Computed values

Calculations on the La$_2$NiGa$_6$(111) surface (Fm$\bar{3}$m) (film thickness 20.4 Å) with BEEF-vdW yield a calculated band gap of 0.00 eV.
With DFT-LDA, we obtain for Sn$_4$Cd$_2$Te$_5$S (Cmmm) a calculated band gap of 0.00 eV.
Calculations on GdNi4In (F-43m) with HISS yield a calculated band gap of 0.00 eV.
Calculations on a film, in (010) orientation, of Cr$_2$O$_3$ (about 8 Å thick, with aluminum in place of the outermost chromium) with r²SCAN yield a calculated band gap of 1.45 eV.
Calculations on the Y$_2$CuO$_4$(110) surface (Cmce) (film thickness 12.3 Å) with r²SCAN yield a calculated band gap of 0.00 eV.
Calculations on Zr$_4$Se$_2$Te$_3$S$_3$ (Cm) with HSE03 yield a calculated band gap of 0.31 eV.
Calculations on a film, in (110) orientation, of Au$_2$Al (about 10 Å thick, with mercury in place of the outermost gold) with HSE12s yield a calculated band gap of 0.00 eV.
Calculations on the Pt$_4$In(100) surface (I4/m) (film thickness 6.3 Å) with HISS yield a calculated band gap of 0.00 eV.
With GGA-PBEsol, we obtain for ordered Al$_{0.125}$In$_{0.875}$ (P$\bar{6}$m2) a calculated band gap of 0.00 eV.
Calculations on the (010) surface of Zr3MoC2N2 (Cm) (8.0 Å film) with HSE yield a calculated band gap of 0.00 eV.
With HSE, we obtain for the Ti$_2$MoGe$_6$(001) surface (C222) (film thickness 13.4 Å) a calculated band gap of 0.00 eV.
With r2SCAN+SOC, we obtain for the (100) surface of BaPt2Zn2 (I4/mmm) (4.3 Å film) a calculated band gap of 0.00 eV.